Calculated properties

orthorhombic Ti6Ge5 [Ibam] by r²SCAN -> modulus of rigidity (G) 93 GPa, E 228 GPa
monoclinic Ti2NbO5 [C2/m] by r²SCAN -> modulus of rigidity (G) 87 GPa, E 227 GPa
Bi24PdSb7S48 [P1] by r²SCAN+rVV10 -> modulus of rigidity (G) 11 GPa, E 30 GPa
tetragonal LiGeBO4 [I-4] by r²SCAN -> modulus of rigidity (G) 63 GPa, E 156 GPa
η-Mo4Co2C by r²SCAN -> modulus of rigidity (G) 136 GPa, E 351 GPa
Li3Ni4Ge2 [P-3m1] by r²SCAN -> modulus of rigidity (G) 60 GPa, E 153 GPa
rhombohedral aluminium arsenite [R-3] by r²SCAN -> modulus of rigidity (G) 31 GPa, E 74 GPa
La4Bi2O [I4/mmm] by r²SCAN -> modulus of rigidity (G) 29 GPa, E 76 GPa
hexagonal ScOsP [P-62m] by r²SCAN -> modulus of rigidity (G) 118 GPa, E 298 GPa
hexagonal Na2Rh12Ge7 [P-6] by r²SCAN -> modulus of rigidity (G) 56 GPa, E 152 GPa
tetragonal U5O4S5 [I4/mmm] by GGA-PBEsol -> modulus of rigidity (G) 49 GPa, E 127 GPa
monoclinic MgNb3O8 [Cm] by r²SCAN -> modulus of rigidity (G) 50 GPa, E 134 GPa
La7Ga16MoO36 [Cm] by r²SCAN -> modulus of rigidity (G) 53 GPa, E 139 GPa
rhombohedral Nd2Fe4Ir13 [R3m] by r²SCAN -> modulus of rigidity (G) 104 GPa, E 272 GPa
trigonal Na3Sr9Rh2 [P-3m1] by r²SCAN -> modulus of rigidity (G) 8 GPa, E 20 GPa
Heusler Co2ZrSn by r²SCAN -> modulus of rigidity (G) 87 GPa, E 222 GPa
Mg3ZnO4 [Pm-3m] by r²SCAN -> modulus of rigidity (G) 119 GPa, E 290 GPa
trigonal RaIr2O6 [P-31m] by r²SCAN -> modulus of rigidity (G) 33 GPa, E 90 GPa
monoclinic Sr3Ta2O8 [C2/c] by r²SCAN -> modulus of rigidity (G) 39 GPa, E 103 GPa
orthorhombic LaPt2Al [Pnma] by r²SCAN -> modulus of rigidity (G) 34 GPa, E 94 GPa
triclinic lanthanum dimolybdate [P1] by r²SCAN+rVV10 -> modulus of rigidity (G) 37 GPa, E 99 GPa
triclinic CrCu3Si8P12 [P1] by r²SCAN -> modulus of rigidity (G) 56 GPa, E 142 GPa
orthorhombic Pd4GaSi [Pmc2_1] by r²SCAN -> modulus of rigidity (G) 47 GPa, E 128 GPa
monoclinic KNa3WO5 [C2/m] by r²SCAN+rVV10 -> modulus of rigidity (G) 26 GPa, E 68 GPa